First-principles data

When an O atom (bonded to 2 In and 2 Ga at 1.91 to 2.42 Å) in amorphous InGaZnO4 (cooled at 3 K/ps) (defect-free, quenched sample 3) is calculated with HSE06 on r²SCAN geometries (remark: such values missed their lab check; a learned potential made the glass), the quadrupole coupling C_Q of ¹⁷O is -4.08 MHz.